Calculated properties

At the HSE06 level, O vacancy with added N near the amorphous SiO₂/amorphous InGaZnO₄ interface (model 2) (z = 0.5 Å into amorphous InGaZnO₄, with z = 0 at interface 1) (remark: one site in one model; includes a wider rearrangement of the stack; not checked against measurements) shows an E_b(N) at constant q = +1 (vs. free N atom, E_b > 0 means bound) of 2.93 eV and an E_b(N) at constant q = 0 (vs. free N atom, E_b > 0 means bound) of 4.85 eV.
According to transition-state theory on rev-vdW-DF2//r²SCAN+rVV10, HfCl4 adsorbed on a full inhibitor layer of trichloro(propyl)silane (bound by Si(nPr)Cl3 → SiC3H7Cl* + 2 Cl*; 1.3 per nm²), less one molecule per cell, on bare ruthenium(0001) (1.57 nm² slab cell, gas phase at 10 Pa) (remark: not checked against measurements; with estimated vibrations) has a log10 θ_mol,eq (fractional, non-reactive) at 250 °C of 0.0.
According to B2GP-PLYP-D3(BJ)//ωB97X-D3(BJ), gaseous Ru(OAc)2⁺ (quartet, cation of: bis(acetato)ruthenium) has a relative electronic energy of the doublet state (quartet = 0) of 0.35 eV.
At the HSE06-D3(BJ)//r²SCAN+rVV10 level, the reaction HfCl4 → HfCl3* + Cl* on a-InGaZnO₄ slab with 6.9 surface OH per nm² (1.16 nm² periodic slab model) (remark: r2SCAN+rVV10 missed its lab check on barriers; a lower path may exist; an unconfirmed saddle; includes a rearrangement of the surface; one patch of a glass that a learned potential made; other bonds change too; the adsorbed molecule has a nearly broken bond; the slab has a lower form) shows an activation energy from the adsorbed state of 1.57 eV.
At the PBEsol ΔSCF on r²SCAN geometries level, an Al atom (bonded to 4 O at 1.78 to 1.80 Å; 3.2 Å into the amorphous Al2O3 from the electrode's outer plane) in a stack of TiN(001)/a-Al₂O₃/TiN(001) stack with 5.2 extra O atoms per nm² (remark: atoms' shifts narrowly missed their lab check; one small model of the interface; the stack has a lower, rebuilt form; the shift's zero is unsure by a few tenths of an eV; the frozen core made Al's shifts 12% off in test molecules) shows an Al 2p core-level shift with respect to the mean binding energy in a-Al₂O₃ 3–5.5 Å from the metal of -0.23 eV, an Al 2p core-level shift in the initial-state approximation with respect to the mean line in the amorphous Al₂O₃ between 3 and 5.5 Å from the metal of -0.07 eV and a final-state term of ΔE_B(Al 2p) relative to the mean line 3–5.5 Å from the metal in a-Al₂O₃ of -0.16 eV.
At the transition-state theory on ωB97M-V//PBE0-D3(BJ) level, the gas-phase reaction AlMe3 + NH3 → AlMe2(NH2) + CH4 (remark: not checked against measurements; the barrier from the reactants' complex may be much higher) shows a log10 of the pseudo-first-order rate coefficient (s⁻¹) at 200 °C under 100 Pa of the co-reactant of 0.0, a log10 of the pseudo-first-order rate coefficient (s⁻¹) at 300 °C under 100 Pa of the co-reactant of 0.5 and a log10 of the pseudo-first-order rate coefficient (s⁻¹) at 400 °C under 100 Pa of the co-reactant of 0.9.
According to PBEsol, wurtzite-structure Al₀.₇₅Sc₀.₂₅N containing 2.08 at.% zinc and 2.08 at.% silicon relative to total cations (σ = 0, monodomain, single SQS configuration, Al₃₄Sc₁₂SiZnN₄₈) (remark: not checked against measurements) has an elastic constant C11 of 310 GPa, an elastic constant C12 of 144 GPa, an elastic constant C13 of 127 GPa, an elastic constant C33 of 231 GPa and an elastic constant C44 of 96 GPa.
At the RPBE//r²SCAN+rVV10 level, the reaction Hf* + 4 F* + 2 Ga(NMe2)3(g) → Hf vacancy + HfF2(NMe2)2(g) + 2 GaF(NMe2)2(g) at a top Hf atom (originally bonded to 6 F) on amorphous HfF₄ (in-plane supercell area: 1.39 nm2) (remark: r2SCAN+rVV10 missed its lab check on which materials etch; one site of one small amorphous model) shows a net reaction energy per atom removed of 1.32 eV.
According to B3LYP-D4/C-PCM with 12 explicit outer waters, the uncharged aqueous species [CoF₂(OH)(H₂O)₃] (six-coordinate octahedral, total spin 0) has an average bond distance r(Co–F) of 1.869 Å, an average cobalt–hydroxide bond distance of 1.877 Å, a Co–water bond distance (avg.) of 1.942 Å, a count of donated hydrogen bonds to outer-sphere water of 6 and a number of H-bonds accepted by the solute from the outer waters of 6.
According to r²SCAN ΔSCF on r²SCAN+rVV10 geometries, an Al atom (bonded to 3 Cl, and to O of the surface) of intact adsorbed AlCl3 on (OH + H)/Si(100)-(2×1) (one pair per dimer, all OH on one side of the row) (surface coverage 0.85 nm⁻²) (remark: not checked against measurements) has a XPS chemical shift of Al 2p3/2 vs. Al bonded to 3 Cl in AlCl₃(g) of -2.96 eV, an Al 2p3/2 XPS shift due to initial-state effects, relative to Al with 3 bonded Cl neighbors in AlCl₃ vapor of -1.52 eV and a final-state contribution to the Al 2p3/2 core-level shift relative to Al bonded to 3 Cl in gas-phase AlCl₃ of -1.44 eV.
According to PW6B95-D3(BJ)//ωB97X-D3(BJ), the oxidative addition RhCl(PF₃)(g) + NH₃(g) → RhH(NH₂)Cl(PF₃)(g) (remark: the same calculation in ωB97M-V missed its lab check on activation energies) has an activation enthalpy ΔH‡ at 298 K for the triplet pathway from isolated reactants of 99.8 kJ/mol.
At the rev-vdW-DF2 on r²SCAN+rVV10 geometries level, one Ar atom in amorphous carbon-doped silicon oxide (SiCOH) with a methyl/Si molar ratio of unity (represented by Si₂₂C₂₂O₃₃H₆₆) (lowest-energy site in one cell, centered 2.66 Å from the nearest atom of the pristine glass, shortest contact Ar–H 2.77 Å) (remark: not checked against measurements; the glass is a bond-switching model) shows a solution energy (relative to the free gas, negative if bound) of -0.18 eV.